| Formula | Case | Theory | d_min(I–Ru), adsorbate I to surface Ru [Å] |
|---|---|---|---|
| atomic I coadsorbed with 11.8 preadsorbed F atoms per nm² on Ru(0001) | slab area 1.02 × 10⁻¹⁴ cm² per cell | rev-vdW-DF2 | 2.67 |